DFT results

low-density amorphous InGaZnO4 (4.75 g/cm³), Zn atom (bonded to 4 O at 1.97 to 2.04 Å), quenched sample no. 4, free of defects | r²SCAN with semicore states (remark: such values missed their lab check; a learned potential made the glass) | quadrupole coupling C_Q of ⁶⁷Zn 11.9 MHz